First-principles data

[transition-state theory on RPBE with PBEsol's prefactor] single Zr atom adsorbed at an A-type, square-microfaceted step of Rh(111) (remark: the same calculation in r2SCAN+rVV10 missed its lab check on barriers): Γ_edge per path for hops along the step foot at 25 °C = 1.3e+06 s⁻¹, Γ_edge per path for hops along the step foot at 100 °C = 2.4e+07 s⁻¹, Γ_edge per path for hops along the step foot at 250 °C = 6.7e+08 s⁻¹, Γ_edge per path for hops along the step foot at 400 °C = 4.3e+09 s⁻¹
[RPBE//rev-vdW-DF2] O atom adsorbed on Mo(110) at an I precoverage of 6.2 nm⁻², in-plane cell area 1.12 nm² (remark: the same calculation in rev-vdW-DF2 missed its lab check on clean surfaces): ΔE_f [H₂O(g)/H₂(g) reference] = -0.92 eV, E_ads − E_ads(clean surface), positive if weaker = 0.49 eV
[transition-state theory on HSE06-D3(BJ)//r2SCAN+rVV10 with a CCSD(T) cluster correction] α-quartz SiO₂(101̄0) with a vicinal silanol density of 7.6 nm⁻², etch step (*O)3Si(OH) + H2O(g) → (*O)2Si(OH)2 + *OH (H2O breaking the Si-O back bond), simulation cell of 1.31 nm² (remark: r2SCAN+rVV10 missed its lab check on barriers): base-10 logarithm of the reaction rate in s⁻¹ per unoccupied site, starting from the gaseous reactant at 1 Torr and 25 °C = -25.7, base-10 logarithm of the reaction rate in s⁻¹ per unoccupied site, starting from the gaseous reactant at 1 Torr and 250 °C = -13.9, base-10 logarithm of the reaction rate in s⁻¹ per unoccupied site, starting from the gaseous reactant at 1 Torr and 600 °C = -7.5, common logarithm of the rate coefficient in s⁻¹ for crossing the barrier from the adsorbed state at 25 °C = -24.2, common logarithm of the rate coefficient in s⁻¹ for crossing the barrier from the adsorbed state at 250 °C = -8.6, common logarithm of the rate coefficient in s⁻¹ for crossing the barrier from the adsorbed state at 600 °C = -0.2
[harmonic transition-state theory on RPBE//rev-vdW-DF2] reaction Ir(CH2CHCHCH2)(Cp)* → Ir(Cp)* + CH2CHCHCH2* on Ir(211) precovered with 5.5 H per nm², in-plane cell area 1.82 nm² (remark: may be too fast, as any rise to the separated fragments isn't counted): log10 of the rate constant of the forward reaction in s⁻¹ at 200 °C = 11.4, log10 of the rate constant of the forward reaction in s⁻¹ at 300 °C = 11.7, log10 of the rate constant of the forward reaction in s⁻¹ at 400 °C = 12.0, log10 of the probability of reaction per impinging gas molecule at 300 °C, provided the layer does not block it = 0.0
[transition-state theory on r2SCAN+rVV10] otherwise clean GaP(001)(2×4) terminated by heterodimers, reaction H2(g) + Cl* → H* + HCl(g) (exchange with a surface group; the molecule's H atom bonds to the surface group's Cl atom, and the rest of the molecule stays on the surface) at a surface Ga atom, with H bonded to a neighboring P, cell area 2.36 nm² (remark: not checked against measurements): base-10 logarithm of the forward reaction rate (s⁻¹ per vacant site) for the gaseous reactant at 1 Torr and 400 °C = -5.1, base-10 logarithm of the forward reaction rate (s⁻¹ per vacant site) for the gaseous reactant at 1 Torr and 550 °C = -3.5, base-10 logarithm of the forward reaction rate (s⁻¹ per vacant site) for the gaseous reactant at 1 Torr and 700 °C = -2.5
[HSE06 ΔSCF] ZrO₂ on Si(001) with an interfacial SiO₂ layer, O atom (bonded to 2 Si at 1.65 to 1.66 Å with an angle of 144°; 6.9 Å from the defect's centre; 0.1 Å into the Si from the Si/SiO2 interface at the channel's upper face) at interstitial H (charge -1; 2.7 Å into the amorphous SiO2 from the SiO2/ZrO2 interface nearest the channel's upper face) in a stack (remark: atoms' shifts narrowly missed their lab check; one small model of the interface): ΔBE (O 1s, same atom, with defect minus without) = -0.05 eV
[LC-ωPBE-D3(BJ)/SMD//B3LYP-D4] the aqueous cleavage of the Sc-O bond of ScF2(H2O)-OSc(OH)2(H2O) (a cluster model of Sc2O3) by F⁻, 3 further explicit waters, etchant at 1 mol/L, a path on which the metal first binds the new group (remark: this method missed its lab check; includes the metal's uptake of water; the metal may hold too few waters; forms with a further bridge, which can be much lower, were left out): ΔG of the product complex vs. separated reactants (25 °C) = -60.0 kJ/mol
[LDA] Hf₀.₅Zr₀.₅O₂ (polar orthorhombic Pca2₁) doped with Cr on 18.8% of the cation sublattice and charge-balanced by vacancies on 4.69% of O sites, cell relaxed to zero stress, single Hf₁₃Zr₁₃Cr₆O₆₁ SQS, all units switched together through Pbcm, oxygen penetrating the cation planes (remark: not checked against measurements; an electronic state is unsure): polarization reversal barrier = 185.4 meV per formula unit, energy of the switched state referenced to the as-built state, dopants staying on the same sites = 20.3 meV per formula unit